DFT results

We ran DFT (r2SCAN) on a (10-12) slab of CaZrRuO6 (P-31c, no. 163) (O-terminated, with O and O beneath) and found that its moment within spheres of topmost atoms (Ru) is 0.16 μB.

When an O vacancy in PoO2 (Fm-3m, no. 225) is calculated with hybrid DFT (HSE06), the transition level above valence band (+2/0) is 2.22 eV and the transition level below conduction band (+2/0) is 0.36 eV.

We ran r2SCAN with HSE06 band edges on a Hf vacancy in ordered Hf0.75Zr0.25O2 (P-1, no. 2) (most favourable growth environment for this defect, position 2i, (x, y, z) = (0.22, 0.21, 0.48)) (remark: further charges may be stable) and found that its formation energy with Fermi level at valence band top (charge -4) is 13.89 eV.

When an Y vacancy in YSbS3 (P2_1/m, no. 11) (optimal growth conditions for forming the defect) is calculated with r2SCAN+rVV10 with HSE06 band edges (remark: further charges may be stable), the formation energy with Fermi level at valence band top (charge +3) is 1.30 eV, the formation energy with Fermi level at valence band top (charge +2) is 1.48 eV, the formation energy with Fermi level at valence band top (charge +1) is 1.60 eV, the formation energy with Fermi level at valence band top (charge -1) is 2.22 eV and the formation energy with Fermi level at valence band top (charge -3) is 2.94 eV.

When an interstitial Li atom in PNF2 (Cmc2_1, no. 36) (optimal growth conditions for forming the defect) is calculated with r2SCAN+rVV10 with HSE06 band edges (remark: further charges may be stable), the formation energy with Fermi level at valence band top (charge +1) is -1.04 eV.

When a Cr-for-In substitution in ordered In0.5Al0.5P (P-4m2, no. 115) is calculated with hybrid DFT (HSE06), the zero phonon line (electron capture at charge 0) is 1.23 eV, the relaxation energy (electron capture at charge 0) is 0.21 eV, the mean phonon energy (electron capture at charge 0) is 38 meV, the lower bound on the Huang Rhys factor (electron capture at charge 0) is 5.5, the classical barrier to nonradiative capture (electron capture at charge 0) is 1.24 eV and the emission peak if radiative (electron capture at charge 0) is 1.02 eV.

When the (11-20) surface of paraelectric hexagonal YMnO3 (P63/mmc) (ending in YMnO3 over YMnO3) is calculated with r2SCAN+U, the moment within spheres of topmost atoms (Mn) is 3.15 μB.

When a N-for-S substitution in BS2 (P2_1/c, no. 14) (on the 4e position, fractional coordinates 0.24, 0.03, 0.27) is calculated with hybrid DFT (HSE06), the transition level above valence band (0/-1) is 1.11 eV and the transition level below conduction band (0/-1) is 2.16 eV.

When a (0 1 0) slab of Ag2HgSnSe2S2 (Fmm2, no. 42) (HgSnS2-terminated, with Ag2Se2 beneath) is calculated with r2SCAN+rVV10, the work function is 5.45 eV.

When an interstitial H atom in ZrSnF6 (P2/c, no. 13) (optimal growth conditions for forming the defect) is calculated with r2SCAN+rVV10 with HSE06 band edges (remark: further charges may be stable), the formation energy with Fermi level in mid gap is 1.46 eV.

We ran hybrid DFT (HSE06) on a (1 0 1) slab of ordered Hf0.875Zr0.125O2 (I-4m2, no. 119) (terminated by 2 O, with 2 O and Hf3Zr beneath, from the bulk band edges) and found that its ionization energy is 8.19 eV.

When a Sc vacancy in YScSe3 (C2/m, no. 12) (Wyck. 2d, x/a = 0, y/b = 0.5, z/c = 0.5) is calculated with r2SCAN+rVV10 with HSE06 band edges (remark: further charges may be stable), the zero phonon line (electron capture at charge +1) is 1.01 eV, the relaxation energy (electron capture at charge +1) is 0.70 eV, the mean phonon energy (electron capture at charge +1) is 19 meV, the lower bound on the Huang Rhys factor (electron capture at charge +1) is 37.5 and the classical barrier to nonradiative capture (electron capture at charge +1) is 0.03 eV.

We ran r2SCAN+rVV10 on a (1 1 0) slab of Cu2HgGeTeSe3 (Cm, no. 8) (Se-terminated, with Cu beneath) and found that its work function is 5.85 eV.

We ran r2SCAN with HSE06 band edges on a Zn vacancy in wurtzite-kesterite Ag2ZnSiS4 (optimal growth conditions for forming the defect) (remark: further charges may be stable) and found that its formation energy with Fermi level at valence band top (charge +3) is 1.98 eV, its formation energy with Fermi level at valence band top (charge +2) is 1.23 eV, its formation energy with Fermi level at valence band top (charge +1) is 1.57 eV, its formation energy with Fermi level at valence band top (charge 0) is 1.71 eV, its formation energy with Fermi level at valence band top (charge -1) is 2.66 eV and its formation energy with Fermi level at valence band top (charge -2) is 3.25 eV.

When a (0 1 0) slab of C9H7NaO7 (P-1, no. 2) (H-terminated, with O beneath) is calculated with r2SCAN+rVV10, the empty surface states below conduction bottom is 0.24 eV and the tensile surface stress averaged over directions is 0.3 N/m.

When a Ca interstitial in CaGeO3 perovskite (Pnma, no. 62) is calculated with r2SCAN with HSE06 band edges (remark: further charges may be stable), the transition level above valence band (+2/+1) is 3.80 eV, the transition level below conduction band (+2/+1) is 0.09 eV, the transition level above valence band (+1/0) is 3.86 eV and the transition level below conduction band (+1/0) is 0.02 eV.